First-principles data

Q: What does PBEsol on rescaled r2SCAN geometries give for the Mn-Mn pair (Mn on Mo's site) in Mo (space group Im-3m) (108-site supercell, 2.78 Å apart, on lattice sites 2.73 Å apart, sharing no host neighbours, parallel moments) (remark: the same calculation in r2SCAN missed its lab check on indium's pairs in Cu and Ag; the functionals find different magnetic states)?
A: The binding energy (positive for attraction) is 0.106 eV.